monoclinic Ag8Al3 (C2/m, no. 12); r2SCAN+D3(BJ)-ATM+SOC; near-Fermi-level density of states (DOS, window half-width ≈ 0.4 eV) 0.257 states/eV per atom
H3OBr, neutral O vacancy in a sheet, 35-atom cell, from the pure elements; DFT (LDA) (remark: doubtful: it includes the strain energy of another functional's geometry); defect formation energy 5.00 eV
MgCd2S2Te (P3m1), I substituting for S (next to 1 Cd and 3 Mg), 1 in 18; DFT-PBEsol; theoretical gap between the highest occupied and lowest unoccupied levels 0.000 eV
SrMgRh4 (F-43m); DFT (LDA); compression modulus 160 GPa
trigonal NbWIrO9 (P3, no. 143), neutral O(i), 36 atoms per supercell, pure elements as reference; DFT-PBEsol; defect formation energy 1.09 eV
tetragonal MoFeRhNi (I-4m2, no. 119), neutral Fe(Ni), 36 atoms per supercell, pure elements as reference; MACE-MPA-0 (machine-learned potential); defect formation energy 0.38 eV
orthorhombic RbAgH2Br4(010) (I222, no. 23), film thickness 12.1 Å; DFT-HSE06; theoretical band gap 4.39 eV
orthorhombic HfCoSi(001) (Pnma, no. 62), film thickness 7.0 Å; BEEF-vdW; work function 3.93 eV
orthorhombic In3As2Sb(110) (Cmc21, no. 36), film thickness 13.0 Å; MACE-MPA-0 (machine-learned potential); surface energy γ 0.39 J m-2
MgPd3P, (010) film, about 8 Å thick (on the ordered crystal's own axes), with Li for the outermost Mg; DFT-PBEsol; mean distance to the closest neighbouring atom 2.362 angstrom; separation of the outermost nuclei along the surface normal 6.066 angstrom; first-neighbor distance from a substitutional site to the film's host atoms 2.730 angstrom
rhombohedral Cu2SnCl6 (R3, no. 146); HSE06+D3; theoretical lowest direct bandgap 2.356 eV
monoclinic SrAsH(110) (P21/m, no. 11), film thickness 9.5 Å; HISS; conduction band minimum below the vacuum level 2.31 eV
Ta3W2 (I4/mmm), Nb substituting for W, 1 in 10; DFT-HSE06; near-Fermi-level density of states (DOS, window half-width ≈ 0.4 eV) 0.801 states/eV per atom
In3AlN4 (Pc), neutral N vacancy (site 2 of 4), 32-atom cell; DFT-r2SCAN; theoretical max. energy gap near EF 1.760 eV; theoretical gap between the highest occupied and lowest unoccupied levels 0.000 eV
monoclinic ScNiF5 (C2/c, no. 15), neutral V(Ni), 28 atoms per supercell; WC (remark: not the ground state; doubtful: the moment doesn't fit the electron count, so bands are partly filled on this k-mesh); total spin moment per cell 4.289 Bohr magnetons; max. atomic spin moment ms 1.603 Bohr magnetons
rhombohedral Pt3Ag5 (R-3m, no. 166), neutral V(Ag) (site 3 of 3), 32-atom simulation cell, Pt-rich chemical potentials; DFT-r2SCAN; defect formation energy 0.63 eV
SnPt2O6, neutral V(Pt) in a sheet, 27 atoms per supercell, pure elements as reference; DFT-r2SCAN; defect formation energy 5.02 eV
RbGeFBr2 (P21/m), In substituting for Ge, 1 in 6; DFT-r2SCAN; total spin moment per cell 1 Bohr magnetons; max. atomic spin moment ms 0.135 Bohr magnetons
orthorhombic FeCo2Ni5 (Cmmm, no. 65); DFT-HSE06; cell volume per atom 11.3 Å³ per atom
tetragonal Zr5Ag(101) (P4/mmm, no. 123), film thickness 9.2 Å; DFT-HSE06; theoretical band gap 0.00 eV
tetragonal Ca4MgAg3 (P4/mmm, no. 123), neutral V(Ag) (site 3 of 3), 32 atoms per supercell; DFT-HSE06; near-Fermi-level density of states (DOS, window half-width ≈ 0.4 eV) 0.631 states/eV per atom
tetragonal Co2Cu2Al(001) (I4/mmm, no. 139), film thickness 14.2 Å; DFT-HSE06; theoretical band gap 0.00 eV
Bi2PbSnO6 (R3); vdW-DF; cell volume per atom 17.4 Å³ per atom
Rh2AgGa2 (P4/mbm), (100) surface, 7.1 Å film; PET-MAD-S 1.6 (machine-learned potential); surface energy γ 1.86 J m-2
RuO2 (P42/mnm), Sr substituting for Ru, 1 in 8; DFT-r2SCAN; near-Fermi-level density of states (DOS, window half-width ≈ 0.4 eV) 0.560 states/eV per atom
Y5CN4 (R-3m), neutral Y vacancy (site 1 of 3), 30-atom cell; DFT-PBEsol; near-Fermi-level density of states (DOS, window half-width ≈ 0.4 eV) 0.544 states/eV per atom
Al (I4/mmm), (110) surface, 10.0 Å film; DFT-r2SCAN (remark: doubtful); near-Fermi-level density of states (DOS, window half-width ≈ 0.2 eV) 0.380 states/eV per atom
tetragonal Zr5IrGa2 (I4/mmm, no. 139); DFT-PBEsol; formation energy -0.48 eV atom⁻¹
trigonal Mo3VSeTe7 (P3m1, no. 156), S(Te) (site 6 of 7), on 1 of 21 sublattice sites; DFT-r2SCAN (remark: doubtful: it includes the strain energy of another functional's geometry); ΔE_sub -1.05 eV
In3Te (P4/mmm), (110) surface, 5.6 Å film; DFT-HSE06; theoretical band gap 0.00 eV
rhombohedral MnIr2Al4 (R-3m, no. 166); DFT-PBEsol; near-Fermi-level density of states (DOS, window half-width ≈ 0.2 eV) 0.323 states/eV per atom; spin polarization near the Fermi level -21.57 %; Hill-averaged shear modulus GH 80.94 GPa; polycrystalline Young's modulus (Hill) 209.6 GPa; elastic stiffness constant C11 305.3 GPa; elastic stiffness constant C12 136.4 GPa
orthorhombic MoCo5Pt6(001) (Immm, no. 71), film thickness 17.0 Å; DFT-PBEsol; total magnetic moment per atom 0.75 μB per atom